LDA predicts that Nb2RuNi (P4/mmm) has a lowest zone-center optical phonon frequency (negative if imaginary) of 131.7 cm-1.
r²SCAN predicts that orthorhombic Al1 Bi1 In1 P1 (Pmc21, orthorhombic) (remark: metallic, and in good metals electrons carry most of the heat; the lattice part leaves out scattering by electrons, so may be too high) has a lowest zone-center optical phonon frequency (negative if imaginary) of 23.03 cm-1, a κ_l,avg (300 K) of 9.440 W/mK and a mean phonon thermal conductivity κ_ph at 300 K, excluding phonon-isotope scattering of 9.446 W/mK.
PET-OMat-S (machine-learned potential) predicts that rhombohedral Ga4 Hg1 Sb4 Te1 (R3m, rhombohedral) has a G_VRH of 23.89 GPa, a Hill-averaged Young's modulus of 59.83 GPa, a C11 of 73.71 GPa, a C12 of 22.03 GPa, a C13 of 21.18 GPa and a C33 of 87.10 GPa.
r²SCAN gives CoMo (Pm-3m) (remark: not the ground state; without LO-TO splitting) a maximum zone-center phonon frequency (no LO-TO splitting) of 230 cm-1.
LDA gives TaIrPtNi (Pmmm) a DOS within ~0.2 eV of E_F of 0.282 states/eV per atom and a ⟨v_F⟩ of 3.802 10⁵ m/s.
PBEsol predicts that CoPtNiSi3 (R3m) (remark: without LO-TO splitting) has a maximum zone-center phonon frequency (no LO-TO splitting) of 382 cm-1.
PBEsol predicts that rhombohedral Ir1 Ni1 (R-3m, rhombohedral) has an ab-plane ρ × λ of 4.409 10⁻¹⁶ Ω m² and a ρλ product along [001] of 3.904 10⁻¹⁶ Ω m².
HSE12 gives orthorhombic Al3 In3 Mg2 (C222, orthorhombic) a calculated band gap of 0.00 eV.
HSE06 gives trigonal Bi1 K3 O9 Ta2 (P-3m1, trigonal) (biaxially strained by +0.75% in the (0001) plane) (remark: without LO-TO splitting) a maximum zone-center phonon frequency (no LO-TO splitting) of 884 cm-1.
PBEsol gives wurtzite AlP (P63mc, hexagonal) (at 1 GPa) a calculated smallest direct gap of 2.350 eV. In the lab, AlP (zincblende, F-43m) at ambient pressure shows a smallest direct gap of 3.62 eV (300 K, excitonic gap, photoluminescence).
PET-MAD-S 1.6 (machine-learned potential) gives orthorhombic Mg3 N3 W1 (Cmcm, orthorhombic) a G_VRH of 96.20 GPa, a Hill-averaged Young's modulus of 226.4 GPa, a Hill-averaged Poisson ratio of 0.177, a v_L (polycrystal) of 6.351 km/s, a transverse acoustic velocity v_T in polycrystalline form of 3.979 km/s and a Θ_D (elastic) of 575.3 K.
r²SCAN predicts that orthorhombic Mg1 Pb4 Se5 (Immm, orthorhombic) has a transverse acoustic velocity v_T in polycrystalline form of 1.924 km/s and a Θ_D (elastic) of 210.5 K.
LDA gives HfPd2 (Fmmm) a volume per atom of 16.0 Å³ per atom.
HSE06 gives trigonal Hf2 O1 (P-3m1, trigonal) a calculated band gap of 0.00 eV.
TPSS predicts that GeSi9 (R3m) has a calculated smallest direct gap of 1.558 eV.
PBEsol predicts that triclinic Al4 S1 Se5 (P1, triclinic) has an E_f of -0.85 eV per atom.